Ga-Zn-O in the amorphous phase (Ga:Zn at. ratio 1:2), Ga atom (with a share of the trapped electrons; neighbours O at 1.89, 1.90 and 1.97 Å; nearest metal Zn at 2.47 Å; 3.17 Å from the defect) at interstitial H (charge -1; as a hydroxyl; nearest metals Zn at 2.5 Å, Ga at 2.5 Å, Zn at 2.6 Å, Zn at 2.7 Å and Zn at 3.0 Å)
functional: LAK on r2SCAN geometries
remark: such values missed their lab check; a learned potential made the glass; metals trap two of the electrons, and in HSE06 such forms are almost never as stable as charge +1; includes a lasting rearrangement of the glass
quadrupole coupling C_Q of ⁷¹Ga: -22.9 MHz
field-gradient asymmetry η: 0.37

amorphous In-Ga oxide (In:Ga = 1:5), Ga atom (bonded to 5 O; 3.60 Å from the defect) at interstitial H (charge -1; as H on metal; nearest metals Ga at 1.6 Å, In at 2.0 Å, In at 3.3 Å, Ga at 3.4 Å and Ga at 3.5 Å)
functional: HSE06 on r2SCAN geometries
remark: such values missed their lab check; a learned potential made the glass; usually not the lowest form at this charge; the sign means little, as η is near 1
quadrupole coupling C_Q of ⁷¹Ga: -22.0 MHz

Ga-Zn-O in the amorphous phase (Ga:Zn at. ratio 2:1), Ga atom (bonded to 5 O at 1.85 to 1.98 Å), quenched, defect-free, sample ID 5
functional: LAK on r2SCAN geometries
remark: such values missed their lab check; a learned potential made the glass
quadrupole coupling C_Q of ⁷¹Ga: 28.8 MHz

Ga-Zn-O in the amorphous phase (Ga:Zn at. ratio 1:1), Ga atom (bonded to 5 O; 3.46 Å from the defect) at an O vacancy (charge 0; the missing O was bonded to 2 Ga and 1 Zn; nearest metals Ga at 1.2 Å, Ga at 1.7 Å, Zn at 2.7 Å, Ga at 3.1 Å and Zn at 3.3 Å)
functional: HSE06 on r2SCAN geometries
remark: such values missed their lab check; a learned potential made the glass
quadrupole coupling C_Q of ⁷¹Ga: 10.3 MHz

amorphous Ga-Zn oxide (Ga:Zn = 5:1), Ga atom (bonded to 5 O; to 4 O without the defect; 3.97 Å from the defect) at an O vacancy (charge 0; the missing O was bonded to 3 Ga; nearest metals Ga at 1.6 Å, Ga at 1.7 Å, Ga at 2.3 Å, Ga at 3.2 Å and Ga at 3.3 Å)
functional: HSE06 on r2SCAN geometries
remark: such values missed their lab check; a learned potential made the glass; includes a lasting rearrangement of the glass
quadrupole coupling C_Q of ⁷¹Ga: -15.2 MHz

In-Ga-O in the amorphous phase (In:Ga at. ratio 1:2), Ga atom (bonded to 5 O; 2.85 Å from the defect) at an O vacancy holding two H (charge +2; as one H on metal and a hydroxyl; the missing O was bonded to 3 Ga; nearest metals Ga at 1.8 Å, Ga at 2.3 Å, Ga at 2.7 Å, Ga at 3.0 Å and Ga at 3.0 Å)
functional: r2SCAN
remark: such values missed their lab check; a learned potential made the glass
quadrupole coupling C_Q of ⁷¹Ga: -10.6 MHz
field-gradient asymmetry η: 0.77

amorphous Ga2O3, Ga atom (bonded to 4 O; 3.05 Å from the defect) at interstitial H (charge -1; as H on metal; nearest metals Ga at 1.6 Å, Ga at 2.3 Å, Ga at 3.0 Å, Ga at 3.1 Å and Ga at 3.2 Å)
functional: LAK on r2SCAN geometries
remark: such values missed their lab check; a learned potential made the glass; usually not the lowest form at this charge
quadrupole coupling C_Q of ⁷¹Ga: 21.0 MHz

amorphous In-Ga-Zn-O (In:Ga:Zn = 1:4:1), Ga atom (bonded to 5 O; 2.30 Å from the defect) at an O vacancy holding two H (charge +2; as one H on metal and a hydroxyl; the missing O was bonded to 2 Ga and 1 Zn; nearest metals Ga at 1.8 Å, Ga at 1.9 Å, Zn at 2.6 Å, Ga at 2.9 Å and Ga at 3.7 Å)
functional: LAK on r2SCAN geometries
remark: such values missed their lab check; a learned potential made the glass
quadrupole coupling C_Q of ⁷¹Ga: 10.3 MHz

amorphous In-Ga-Zn-O (In:Ga:Zn = 2:3:1), Ga atom (with a share of the trapped electrons; neighbours O at 1.90, 1.97, 1.97 and 2.00 Å; nearest metal Ga at 2.91 Å; 1.83 Å from the defect) at an O vacancy (charge 0; the missing O was bonded to 1 In and 2 Ga; nearest metals In at 1.6 Å, Ga at 1.8 Å, Ga at 2.1 Å, In at 2.9 Å and In at 3.6 Å)
functional: r2SCAN
remark: such values missed their lab check; a learned potential made the glass
quadrupole coupling C_Q of ⁷¹Ga: 22.4 MHz
field-gradient asymmetry η: 0.11

amorphous In-Ga oxide (In:Ga = 1:1), Ga atom (bonded to 4 O; 3.92 Å from the defect) at an O vacancy holding two H (charge 0; as two H on metals; the missing O was bonded to 2 In and 2 Ga; nearest metals Ga at 2.2 Å, Ga at 2.2 Å, In at 2.3 Å, In at 2.8 Å and In at 3.4 Å)
functional: r2SCAN
remark: such values missed their lab check; a learned potential made the glass
quadrupole coupling C_Q of ⁷¹Ga: 23.3 MHz
field-gradient asymmetry η: 0.55

amorphous In-Ga-Zn-O (In:Ga:Zn = 1:2:1), Ga atom (bonded to 5 O; 3.73 Å from the defect) at interstitial H (charge -1; as H on metal; nearest metals In at 1.7 Å, Ga at 1.8 Å, Ga at 2.5 Å, Zn at 3.1 Å and Ga at 3.4 Å)
functional: LAK on r2SCAN geometries
remark: such values missed their lab check; a learned potential made the glass; usually not the lowest form at this charge; includes a lasting rearrangement of the glass
quadrupole coupling C_Q of ⁷¹Ga: 10.3 MHz

amorphous In-Ga-Zn-O (In:Ga:Zn = 2:1:3), Ga atom (bonded to 4 O; 3.79 Å from the defect) at interstitial H (charge -1; as H on metal; nearest metals In at 1.9 Å, In at 2.0 Å, In at 3.0 Å, Zn at 3.5 Å and Zn at 3.6 Å)
functional: HSE06 on r2SCAN geometries
remark: such values missed their lab check; a learned potential made the glass; usually not the lowest form at this charge; includes a lasting rearrangement of the glass
quadrupole coupling C_Q of ⁷¹Ga: 11.7 MHz

Ga-Zn-O in the amorphous phase (Ga:Zn at. ratio 1:5), Ga atom (bonded to 4 O; 3.94 Å from the defect) at an O vacancy holding two H (charge +2; as one H on metal and a hydroxyl; the missing O was bonded to 2 Ga and 1 Zn; nearest metals Ga at 1.7 Å, Zn at 2.0 Å, Ga at 2.9 Å, Zn at 3.0 Å and Ga at 3.3 Å)
functional: HSE06 on r2SCAN geometries
remark: such values missed their lab check; a learned potential made the glass
quadrupole coupling C_Q of ⁷¹Ga: -12.6 MHz

amorphous In-Ga-Zn-O (In:Ga:Zn = 1:1:2), Ga atom (bonded to 4 O; 3.39 Å from the defect) at interstitial H (charge +1; as a hydroxyl; nearest metals Zn at 2.4 Å, Zn at 2.6 Å, Ga at 2.6 Å, In at 2.8 Å and Ga at 2.8 Å)
functional: r2SCAN
remark: such values missed their lab check; a learned potential made the glass
quadrupole coupling C_Q of ⁷¹Ga: -9.5 MHz
field-gradient asymmetry η: 0.34

a-InGaZnO4 model prepared by cooling at 270 K/ps, Ga atom (bonded to 4 O; 3.14 Å from the defect) at an O vacancy (charge +2; the missing O was bonded to 1 In and 2 Ga; nearest metals Ga at 2.0 Å, In at 2.1 Å, In at 2.8 Å, Ga at 3.0 Å and Ga at 3.1 Å)
functional: HSE06 on r2SCAN geometries
remark: such values missed their lab check; a learned potential made the glass
quadrupole coupling C_Q of ⁷¹Ga: 23.8 MHz

amorphous In-Ga-Zn-O (In:Ga:Zn = 3:2:1), Ga atom (bonded to 4 O; 3.12 Å from the defect) at an O vacancy with one H 3.5 Å away (charge -1; as H on metal; the missing O was bonded to 1 Ga and 3 Zn; the metals nearest to the vacant site are Zn at 1.5 Å, Ga at 1.7 Å, Zn at 2.0 Å, In at 3.3 Å and Ga at 3.5 Å)
functional: HSE06 on r2SCAN geometries
remark: such values missed their lab check; a learned potential made the glass; metals trap two of the electrons, and in HSE06 such forms are almost never as stable as charge +1
quadrupole coupling C_Q of ⁷¹Ga: 13.1 MHz

amorphous In-Ga-Zn-O (In:Ga:Zn = 2:1:1), Ga atom (with a share of the trapped electrons; neighbours O at 1.85, 1.85 and 1.99 Å; nearest metal Ga at 2.41 Å; 1.76 Å from the defect) at an O vacancy with one H 2.2 Å away (charge -1; as H on metal; the missing O was bonded to 1 In and 2 Ga; the metals nearest to the vacant site are Ga at 1.0 Å, Ga at 1.8 Å, In at 2.7 Å, In at 3.0 Å and Zn at 3.4 Å)
functional: HSE06 on r2SCAN geometries
remark: such values missed their lab check; a learned potential made the glass; metals trap two of the electrons, and in HSE06 such forms are almost never as stable as charge +1
quadrupole coupling C_Q of ⁷¹Ga: 26.4 MHz
field-gradient asymmetry η: 0.30

amorphous In-Ga-Zn-O (In:Ga:Zn = 1:3:6), Ga atom (bonded to 4 O at 1.80 to 1.87 Å), quenched, defect-free, sample ID 8
functional: LAK on r2SCAN geometries
remark: such values missed their lab check; a learned potential made the glass
quadrupole coupling C_Q of ⁷¹Ga: 26.1 MHz